| crystal | symmetry | system | functional | remark | result |
|---|---|---|---|---|---|
| SrSiV2O8 | P-3, no. 147 | point defect Vac_{O}^0 (3-fold site), supercell size: 36 atoms | PBEsol | - | total magnetization of the cell 2 μB |
| rock-salt SrO | Fm-3m | Hf substituting for Sr, 1 in 16 | SOGGA11 | doubtful: the moment doesn't fit the electron count, so bands are partly filled on this k-mesh | total magnetization of the cell 0.518 μB; largest local spin magnetic moment μ_spin 0.018 μB |
| H6CoN2Cl2 | Imma | neutral N-on-Cl antisite, 44-atom cell | r2SCAN | - | total magnetization of the cell 8 μB; largest local spin magnetic moment μ_spin 2.489 μB |
| Ga4P2AsSb | P222_1, no. 17 | point defect Sn_{As}, 1-in-4 replacement | r2SCAN+D3(BJ) | doubtful | total magnetization of the cell 0.224 μB; largest local spin magnetic moment μ_spin 0.037 μB |
| Rb2H2SeO2Cl4 | Cmc21 | F substituting for O (3-fold site), 1 in 8 | r2SCAN | - | total magnetization of the cell 1 μB; largest local spin magnetic moment μ_spin 0.447 μB |
| Cs2CaCd2S4 | C2/m, no. 12 | point defect V_{Cd}^0, supercell size: 36 atoms | r2SCAN | doubtful: the moment doesn't fit the electron count, so bands are partly filled on this k-mesh | total magnetization of the cell 1.486 μB; largest local spin magnetic moment μ_spin 0.683 μB |
| SrO2 | Cmcm | Sc substituting for Sr, 1 in 16 | rev-vdW-DF2 | - | total magnetization of the cell 1 μB; largest local spin magnetic moment μ_spin 0.508 μB |
| NaLa2FeO6 | R-3, no. 148 | point defect Co_{Fe}, 1-in-4 replacement | optB86b-vdW+U | - | total magnetization of the cell 11 μB; largest local spin magnetic moment μ_spin 2.848 μB |
| high-pressure clinoenstatite (MgSiO3) | C2/c, no. 15 | point defect Fe_{Si}, dopant: Fe, 12.5% | r2SCAN+rVV10 | - | total magnetization of the cell 4 μB; largest local spin magnetic moment μ_spin 3.038 μB |
| Na2MnSnBr6 | R3, no. 146 | point defect Br_{Sn}^0, supercell size: 40 atoms | rVV10 | - | total magnetization of the cell 17 μB; largest local spin magnetic moment μ_spin 4.296 μB |
| Sn3GeSi8 | P3m1, no. 156 | point defect V_{Sn}^0 (next to 3 Ge and 1 Sn), supercell size: 48 atoms | r2SCAN | doubtful: the moment doesn't fit the electron count, so bands are partly filled on this k-mesh | total magnetization of the cell 1.554 μB; largest local spin magnetic moment μ_spin 0.131 μB |
| Ba3W2O9 | R-3m | Rb substituting for Ba (site 2 of 2), 1 in 6 | PBEsol | - | total magnetization of the cell 1 μB; largest local spin magnetic moment μ_spin 0.138 μB |
| Mg5ZnO6 | P-4m2, no. 115 | point defect P_{O} (site 1 of 3), 1-in-12 replacement | PBEsol+SOC | - | total magnetization of the cell 0.999 μB; largest local spin magnetic moment μ_spin 0.318 μB; largest orbital moment magnitude on any atom 0.001 μB |
| LaTa3O9 | Pnma, no. 62 | point defect Ta_{La}^0, supercell size: 52 atoms | r2SCAN+rVV10 | doubtful: the moment doesn't fit the electron count, so bands are partly filled on this k-mesh | total magnetization of the cell 1.073 μB; largest local spin magnetic moment μ_spin 0.478 μB |
| BaSrNCl | R3m, no. 160 | point defect V_{Ba}^0, supercell size: 28 atoms | TASK | - | total magnetization of the cell 2.001 μB; largest local spin magnetic moment μ_spin 0.465 μB |
| VOF2 | Cc | Fe substituting for V, 1 in 8 | PBEsol | doubtful: the moment doesn't fit the electron count, so bands are partly filled on this k-mesh | total magnetization of the cell 10.59 μB; largest local spin magnetic moment μ_spin 3.605 μB |
| Ca2AlGeP | P2_1/m, no. 11 | point defect V_{Al}^0, supercell size: 30 atoms | HSE06 | doubtful | total magnetization of the cell 0.500 μB; largest local spin magnetic moment μ_spin 0.182 μB |
| Fe15Ni | Pm-3m, no. 221 | point defect V_{Fe}^0 (site 1 of 4), supercell size: 32 atoms | PBEsol | doubtful | total magnetization of the cell 66.08 μB |
| Mg2Zn3S4Se | Cm | neutral Zn vacancy (next to 4 S), 30-atom cell | PBEsol | doubtful: the moment doesn't fit the electron count, so bands are partly filled on this k-mesh | total magnetization of the cell 0.674 μB; largest local spin magnetic moment μ_spin 0.126 μB |
| Pb8Sn2S5Se5 | P-1, no. 2 | point defect In_{Sn}, 1-in-4 replacement | r2SCAN | doubtful: the moment doesn't fit the electron count, so bands are partly filled on this k-mesh | total magnetization of the cell 0.556 μB; largest local spin magnetic moment μ_spin 0.126 μB |
| Lu2Te3 | R-3, no. 148 | point defect Cu_{i}^0, supercell size: 30 atoms | r2SCAN+rVV10 | doubtful | total magnetization of the cell 0.000 μB; largest local spin magnetic moment μ_spin 0.000 μB |
| MnGa2O4 | I-4, no. 82 | point defect Fe_{Mn}, 1-in-5 replacement | PBEsol | - | total magnetization of the cell 24.07 μB; largest local spin magnetic moment μ_spin 4.083 μB |
| Zr2VTe6 | - | point defect Vac_{Te}^0 (next to 1 V and 2 Zr) in a sheet, supercell size: 27 atoms | r2SCAN | doubtful | total magnetization of the cell 5.706 μB |
| Y3BiO7 | P-1, no. 2 | point defect Hf_{Bi} (site 2 of 2), 1-in-4 replacement | mTASK | - | total magnetization of the cell 1 μB; largest local spin magnetic moment μ_spin 0.439 μB |